Calculated properties

| crystal | space group | case | theory | result |
|---|---|---|---|---|
| ordered Hg0.5Zn0.5S0.5Se0.5 | R3m | (0001) in-plane biaxial strain of +2% | GGA-PBEsol | strain normal to the (0001) plane -1.534 % |
| BiSbS2I2 | Pmn2_1 | ε_[100] = +1%, uniaxial | SevenNet-0+D3(BJ) (machine-learned potential) | energy relative to the unstrained cell 0.353 meV/atom; uniaxial stress, positive in tension 0.385 GPa |